Computed values

Crystal	Case	Theory	Remark	Result
GaF3(01-12) with a single GaF3 unit added	reaction Ga(NMe2)* + F* + HNMe2(g) → Ga(NMe2)2* + HF(g) at the added Ga atom (originally bonded to 6 F), lateral cell area of 2.01 nm²	rev-vdW-DF2//r2SCAN+rVV10	not checked against measurements; a state may be metastable	energy of reaction for ligand uptake -0.36 eV
adsorbate-free Ru(0001)	band of the symmetric Ru-Si stretch of SiH bonded to three Ru (one mode per cell) at the reacting site before the step SiH3* → SiH2* + H* (earlier: SiH4 dissociates at its bond to H), lateral cell size 1.0 nm²	rev-vdW-DF2	such values missed their lab check in r2SCAN+rVV10; other bonds also changed, which the equation doesn't show	vibrational frequency in the harmonic approximation 391 cm-1
Si-doped BaTiO3 perovskite (1 Si replacing Ti per 8 f.u.)	stress-free, space group Cm, pseudocubic axes a ≤ b ≤ c	r2SCAN+rVV10	this method missed its lab check; functionals give different forms of the perovskite cell; functionals disagree on how polar it is; the cell is polar, so this may be a frozen ferroelectric's response	wavenumber of the soft transverse optical phonon polarised along a 171 cm-1; soft-mode frequency along the b axis 170 cm-1; relative weight of the soft mode in the phonon part of the permittivity (E ∥ a) 0.52; soft-mode fraction of the ionic dielectric tensor component ε_ion,bb 0.15; soft-mode fraction of the ionic dielectric constant along c 0.15
reaction AlCpI2* → AlCpI* + I* on Al/Cu-terminated θ-CuAl2(101)	-	optB88-vdW//rev-vdW-DF2	this method puts whole depositions too far uphill	energy of reaction with all species adsorbed separately 0.05 eV